Simulation summary

crystal & space group & system & theory & surface energy [J/m²] & measured \\
\hline
Pb₂SnGeTe₄(1̄11) surface & P1 & - & r2SCAN & 0.23 & - \\
Sc₇B₈O₃(0001) surface & P6̄m2 & - & r2SCAN & 1.70 & - \\
W₃MoAl₄B₄(001) surface & Amm2 & - & r2SCAN & 2.08 & - \\
Ba₂Hg₃S₂(001) surface & P4/nmm & - & r2SCAN & 0.11 & - \\
cubic InP(100) surface & F4̄3m & - & r²SCAN+rVV10 & 1.09 & InP (F-43m): surface energy 0.86 J/m² ((110) face, fracture surface energy) \\
Cr₂AlGe₃(001) surface & C2 & - & r2SCAN & 0.94 & - \\
Li₃MgGeP₃(101) surface & Cc & - & r2SCAN & 0.69 & - \\
γ-In2Se3 & P61 & (10-11) surface & r²SCAN+rVV10 & 0.47 & - \\